Calculated properties

Sc2CF2 [P-3m1, no. 164] was studied in rVV10, where its electron effective mass equals 0.63 electron masses.